Formula & Symmetry & Case & Theory & Result \\
\hline
h-BN & P6$_3$/mmc & C replacing B & hybrid DFT (HSE06) & distance between C and its nearest neighbor N in the +1 charge state 1.36 Å; off-centre displacement of the C atom at charge +1 0.00 Å; distance between C and its nearest neighbor N in the 0 charge state 1.40 Å; off-centre displacement of the C atom at charge 0 0.01 Å; distance between C and its nearest neighbor N in the -1 charge state 1.48 Å; off-centre displacement of the C atom at charge -1 0.47 Å \\
beta-Si$_3$N$_4$ & P6$_3$/m & C replacing N, 2c site, 3-fold coordinated by silicon, average site–Si distance 1.73 Å & DD-RSH-CAM & distance between C and its nearest neighbor N in the +1 charge state 1.67 Å; off-centre displacement of the C atom at charge +1 0.63 Å; distance between C and its nearest neighbor Si in the 0 charge state 1.82 Å; off-centre displacement of the C atom at charge 0 0.00 Å; distance between C and its nearest neighbor Si in the -1 charge state 1.74 Å; off-centre displacement of the C atom at charge -1 0.00 Å \\
ordered Ga$_{0.125}$Al$_{0.875}$N & Cm & C interstitial, ordered alloy & DFT (r2SCAN) & distance between C and its nearest neighbor N in the +4 charge state 1.38 Å; distance between C and its nearest neighbor N in the +2 charge state 1.19 Å; distance between C and its nearest neighbor N in the +1 charge state 1.24 Å; distance between C and its nearest neighbor N in the -1 charge state 1.40 Å; distance between C and its nearest neighbor N in the -2 charge state 1.50 Å \\
orthorhombic Ta$_3$N$_5$ & - & C replacing N, 4c site, 4-fold coordinated by tantalum, average site–Ta distance 2.14 Å & DD-RSH-CAM & distance between C and its nearest neighbor N in the +5 charge state 1.34 Å; off-centre displacement of the C atom at charge +5 2.22 Å \\
InAl7N8 & Cm & interstitial C, an ordered alloy & DD-RSH-CAM & distance between C and its nearest neighbor N in the +4 charge state 1.36 Å; distance between C and its nearest neighbor N in the +2 charge state 1.16 Å; distance between C and its nearest neighbor N in the +1 charge state 1.23 Å; distance between C and its nearest neighbor N in the 0 charge state 1.31 Å; distance between C and its nearest neighbor N in the -1 charge state 1.39 Å; distance between C and its nearest neighbor N in the -2 charge state 1.54 Å \\
Al7BN8 & Cm & C on Al's site, an ordered alloy, on the 4b site with 4 N neighbours at a mean 1.90 Å & hybrid DFT (HSE06) & distance between C and its nearest neighbor N in the +1 charge state 1.34 Å; off-centre displacement of the C atom at charge +1 0.38 Å; distance between C and its nearest neighbor N in the -1 charge state 1.51 Å; off-centre displacement of the C atom at charge -1 0.92 Å \\
ordered Sc$_{0.125}$Al$_{0.875}$N & Cm & C replacing Sc, ordered alloy & DFT (r2SCAN) & distance between C and its nearest neighbor N in the +1 charge state 1.57 Å; off-centre displacement of the C atom at charge +1 0.06 Å; distance between C and its nearest neighbor N in the 0 charge state 1.48 Å; off-centre displacement of the C atom at charge 0 0.63 Å; distance between C and its nearest neighbor N in the -1 charge state 1.57 Å; off-centre displacement of the C atom at charge -1 0.99 Å \\